## tetragonal ordered In0.6Ga0.4Sb in P4/mmm
HSE06 hybrid DFT results
remark: doubtful: it includes the strain energy of another functional's geometry
formation energy per atom: 0.13 eV/atom

## orthorhombic ScBi2Sb in Cmc21
DFT (PBEsol) results
formation energy per atom: -0.36 eV/atom

## CuCNS in P63mc
SevenNet-0 (machine-learned potential) results
formation energy per atom: 0.09 eV/atom

## tetragonal ordered In0.6Ga0.4P0.8As0.2 in I-4m2
PET-OMAD-S+D3(BJ) (machine-learned potential) results
formation energy per atom: -0.21 eV/atom

## tetragonal MnPt2Co in I4/mmm
r2SCAN meta-GGA results
remark: not the ground state; doubtful: it includes the strain energy of another functional's geometry
formation energy per atom: -0.38 eV/atom

## TiZnGa in P63/mmc
MACE-MPA-0 (machine-learned potential) results
formation energy per atom: -0.35 eV/atom

## tetragonal Nb5Ni2 in I4/mmm
HSE06 hybrid DFT results
formation energy per atom: -0.06 eV/atom

## trigonal Sn2TiS6 in P-31m
r2SCAN+rVV10 results
formation energy per atom: -0.84 eV/atom

## orthorhombic LaCuAg3Si2 in Amm2
vdW-DF2 results
remark: doubtful: it includes the strain energy of another functional's geometry
formation energy per atom: -0.10 eV/atom

## GeSiO3 in P2/c
DFT-LDA results
remark: doubtful: it includes the strain energy of another functional's geometry
formation energy per atom: -2.42 eV/atom

## Sr2SnO4 in Fddd
r2SCAN meta-GGA results
formation energy per atom: -2.56 eV/atom

## trigonal ordered Hg0.5Mg0.5Te in P3m1
DFT (PBEsol) results
formation energy per atom: -0.47 eV/atom

## orthorhombic CuHg2GaS4 in Ama2
DFT (PBEsol) results
formation energy per atom: -0.38 eV/atom

## tetragonal Li2MnGeSe4 in I-42m
r2SCAN meta-GGA results
formation energy per atom: -0.92 eV/atom

## tetragonal LiNbPt2 in P4/mmm
PET-OMAD-S (machine-learned potential) results
formation energy per atom: -0.61 eV/atom

## tetragonal CsRbPtCl4Br2 in I-4m2
DFT-LDA results
remark: doubtful: it includes the strain energy of another functional's geometry
formation energy per atom: -1.43 eV/atom

## tetragonal Nb3Ru4Ti in I4/mmm
HSE06 hybrid DFT results
formation energy per atom: -0.51 eV/atom

## monoclinic Sc4ZrO in C2/c
r2SCAN meta-GGA results
formation energy per atom: -1.08 eV/atom

## Fe4Pt3Mn in Pmmm
HSE06 hybrid DFT results
remark: doubtful: the cell isn't fully relaxed
formation energy per atom: -0.44 eV/atom

## Ga2SnGeSb2Te8 in Pm
rev-vdW-DF2 results
formation energy per atom: -0.16 eV/atom

## monoclinic HfSn2PtSe8 in P2/m
DFT-LDA results
remark: doubtful: it includes the strain energy of another functional's geometry
formation energy per atom: -0.54 eV/atom

## tetragonal NaBaAgTiS4 in I-4
PET-OMat-S (machine-learned potential) results
formation energy per atom: -1.28 eV/atom

## orthorhombic CrAg3Te4 in Ima2
DFT (PBEsol) results
formation energy per atom: 0.06 eV/atom

## monoclinic RhNiCu5 in Cm
PET-OMat-S (machine-learned potential) results
formation energy per atom: 0.04 eV/atom